First-principles data

Compound  System  Functional  Remark  Result
am-InGaZnO₄  In atom (bonded to 5 O; 4.00 Å from the defect) at an O vacancy holding two H (charge 0; as two H on metals; the missing O was bonded to 1 In and 2 Ga; nearest metals Ga at 2.0 Å, Ga at 2.0 Å, In at 2.4 Å, Zn at 2.9 Å and Zn at 3.0 Å)  LAK on r2SCAN geometries  such values missed their lab check, which had only other elements; a learned potential made the glass; the sign means little, as η is near 1  quadrupole coupling C_Q of ¹¹⁵In -179 MHz
amorphous In2O3  In atom (bonded to 6 O at 2.03 to 2.35 Å), defect-free, quenched sample 4  LAK on r2SCAN geometries  such values missed their lab check, which had only other elements; a learned potential made the glass  quadrupole coupling C_Q of ¹¹⁵In -254 MHz
amorphous ternary oxide containing indium and gallium in a mole ratio of 3 to 1  In atom (with a share of the trapped electrons; neighbours O at 2.20, 2.22, 2.32 and 2.45 Å; nearest metal In at 3.05 Å; 3.1 Å from the defect) at interstitial H (charge -1; as a hydroxyl; nearest metals In at 2.6 Å, Ga at 2.6 Å, In at 2.8 Å, In at 2.8 Å and In at 3.1 Å)  LAK on r2SCAN geometries  such values missed their lab check, which had only other elements; a learned potential made the glass; it may ionize in a larger cell; metals trap two of the electrons, and in HSE06 such forms are almost never as stable as charge +1; includes a lasting rearrangement of the glass; the sign means little, as η is near 1  quadrupole coupling C_Q of ¹¹⁵In 236 MHz; field-gradient asymmetry η 0.98